triclinic Ca4MgAl2Si3O14 (No. 1) / r²SCAN (remark: signs depend on the cell's orientation) / e21 coefficient 0.18 C/m² / e22 coefficient -0.09 C/m² / e23 coefficient 0.01 C/m² / e24 coefficient -0.07 C/m² / e25 coefficient 0.08 C/m² / e26 coefficient 0.22 C/m²
monoclinic CuNiP2O7 (No. 5) / r²SCAN+U and HSE06 (remark: signs depend on the cell's orientation) / e14 coefficient 1.38 C/m² / e16 coefficient 0.27 C/m² / e21 coefficient 0.26 C/m² / e22 coefficient -0.14 C/m² / e23 coefficient -0.04 C/m² / e25 coefficient -0.10 C/m²
orthorhombic RbCu2TaTe4 (No. 40) / r²SCAN+rVV10 and r²SCAN (remark: signs depend on the cell's orientation) / e15 coefficient 0.13 C/m² / e24 coefficient 0.05 C/m² / e31 coefficient -0.01 C/m² / e32 coefficient 0.03 C/m² / e33 coefficient 0.09 C/m²
MgMn2Si4O12 (C2) / r²SCAN+U and HSE06 (remark: signs depend on the cell's orientation) / e14 coefficient -0.05 C/m² / e16 coefficient 0.17 C/m² / e21 coefficient 0.32 C/m² / e22 coefficient 0.40 C/m² / e23 coefficient 0.04 C/m² / e25 coefficient -0.12 C/m²